Q: What does hybrid DFT (HSE06) give for a Ge_{Si} center in 4H-silicon carbide (P63mc, No. 186) (on the 2b site with 4 C neighbours at a mean 1.89 Å)?
A: The only thermodynamically stable charge state is 0.00 e.